Calculated properties

CHNC(CH3)NC adsorbed on Rh(111) / rev-vdW-DF2 / shortest C-Rh distance (adsorbate C, surface Rh) 1.99 Å / shortest N-Rh distance (adsorbate N, surface Rh) 1.99 Å / maximum C–N bond distance in the adsorbate 1.36 Å / carbon–carbon bond length in the adsorbate 1.49 Å